DFT results

Calculations on the elementary step AlH(CH3)2(ads) + CuI(ads) → AlH(CH3)2I(ads) + Cu(ads) on η2-CuAl(001) (Al/Cu termination, axes b < c < a) with harmonic transition-state theory on RPBE//rev-vdW-DF2 yield a log10 of the forward rate constant in s⁻¹ (200 °C, per site at unit coverages) of 2.4, a log10 of the forward rate constant in s⁻¹ (300 °C, per site at unit coverages) of 4.3, a log10 of the forward rate constant in s⁻¹ (400 °C, per site at unit coverages) of 5.7 and a log10 of the backward rate constant in s⁻¹ (300 °C, per site at unit coverages) of 6.9.

Calculations on an O atom (bonded to 3 In and 1 Zn; 3.21 Å from the defect) at an O vacancy holding one H (charge +1; as H on metal; the missing O was bonded to 2 In and 2 Zn; nearest metals Zn at 1.9 Å, In at 2.3 Å, Zn at 2.6 Å, In at 2.7 Å and Zn at 3.1 Å) in amorphous In-Zn oxide (In:Zn = 1:2) with LAK on r2SCAN geometries (remark: such values missed their lab check; a learned potential made the glass; the sign means little, as η is near 1) yield a quadrupole coupling C_Q of ¹⁷O of 1.88 MHz.

With DFT (LDA), we obtain for vacancy-compensated Na-doped Pca2₁ HfO2, Na on 6.25% of cation sites and vacancies on 4.69% of O sites (no applied stress, random alloy modelled by one Hf30Na2O61 SQS, single-domain, axis convention: 1 the longest axis, 3 parallel to P on the fluorite-referenced branch) (remark: not checked against measurements; the polar phase is strongly distorted) a piezoelectric constant e31 of 3.11 C/m², a piezoelectric constant e32 of -0.79 C/m², a piezoelectric constant e15 of 0.34 C/m² and a piezoelectric constant e24 of 0.98 C/m².

With TASK, we obtain for interstitial O near the interface of SiO2 on 4H-SiC(11-20) (0.0 Å into the amorphous SiO2 from interface 1, bonded to 3 Si at charge +2, bonded to 2 Si at charge -2) (remark: one site in one model; shallow levels aren't counted; includes a wider rearrangement of the stack; the defect moves or rebonds away from this site; its depth differs with its charge) a stable charge with the Fermi level at the VBM of 4H-SiC of 2 e and a stable charge with the Fermi level at the CBM of 4H-SiC of -2 e.